{"formula": "Bi3SbSe3Te3", "case": "neutral tellurium-site vacancy (V(Te)) (next to 3 Bi) in a sheet, periodic cell with 20 atoms", "xc": "revPBE", "remark": "doubtful", "electron affinity [eV]": 4.53}
{"formula": "BPS2O2", "sg": "C2", "xc": "DFT (LDA)", "bulk modulus B0 [GPa]": 58}
{"formula": "LiCrPBr", "sg": "P3m1, no. 156", "xc": "SevenNet-l3i5 (machine-learned potential)", "isotropic shear modulus μ (Hill approximation) [GPa]": 21.84, "Young's modulus (Voigt–Reuss–Hill average) [GPa]": 55.78, "elastic tensor component C11 [GPa]": 82.45, "elastic tensor component C12 [GPa]": 28.34, "elastic tensor component C13 [GPa]": 17.18, "elastic tensor component C33 [GPa]": 85.20}
{"formula": "SnGeSe2", "sg": "P21/m, no. 11", "case": "sheet, 2-layer-thick film", "xc": "rev-vdW-DF2", "avg. NN distance rNN [Å]": 2.644, "vertical height h between the lowest and highest atoms [Å]": 19.81, "average interlayer spacing [Å]": 11.35}
{"formula": "HfZr3Au6In6", "sg": "Fmm2, no. 42", "case": "neutral zirconium self-interstitial (Zr(i)), periodic cell with 32 atoms", "xc": "DFT (PBE)", "largest host-atom relaxation distance [Å]": 0.690}
{"formula": "NbMo5", "sg": "Cmmm, no. 65", "case": "(010) facet, 13.3 Å thin film", "xc": "DFT (LDA)", "work function [eV]": 4.80}
{"formula": "beta-ZrNCl", "case": "sheet, 2-layer-thick film", "xc": "r2SCAN+rVV10", "hole eff. mass (directional harmonic avg.) [m_0]": 1.410}
{"formula": "TaPtS3Se", "sg": "Pm, no. 6", "case": "sheet, 1 ML", "xc": "DFT (LDA)", "cleaving energy [J/m^2]": 0.37}